Bi₈O₈S₃Te [C2/m] / PBEsol / alloy formation enthalpy from the Pnnm parent compounds Bi₂O₂S and Bi₂O₂Te 12.65 meV per atom